TiNb3B8 in P6/mmm, plane: (0 0 1), along: 1 0 0 | r²SCAN | ideal strength τ_max for (001)[100] shear: 37.6 GPa | shear strain at peak stress: 30 %
TiVB4 in P6/mmm, plane: (0 0 1), along: 1 0 0 | r²SCAN | ideal strength τ_max for (001)[100] shear: 42.4 GPa | shear strain at peak stress: 30 %
LiTa27O27 in P4/mmm, plane: (0 0 1), along: 1 0 0 | r²SCAN | ideal strength τ_max for (001)[100] shear: 30.4 GPa | shear strain at peak stress: 30 %
Ni2B in I4/mcm, plane: (0 0 1), along: 1 0 0 | r²SCAN | ideal strength τ_max for (001)[100] shear: 18.8 GPa | shear strain at peak stress: 30 %
LiTa12O12 in P4/mmm, plane: (0 0 1), along: 1 0 0 | r²SCAN | ideal strength τ_max for (001)[100] shear: 31.7 GPa | shear strain at peak stress: 30 %
BeNi4Al6SiO16 in I-42d, plane: (0 0 1), along: 1 0 0 | r²SCAN | ideal strength τ_max for (001)[100] shear: 28.2 GPa | shear strain at peak stress: 28 %
Ba3Ta4O12 in P4/mmm, plane: (0 0 1), along: 1 0 0 | r²SCAN | ideal strength τ_max for (001)[100] shear: 22.6 GPa | shear strain at peak stress: 22 %
Sc2WOs4IrB2 in P4/mbm, plane: (0 0 1), along: 1 0 0 | r²SCAN | ideal strength τ_max for (001)[100] shear: 26.1 GPa | shear strain at peak stress: 20 %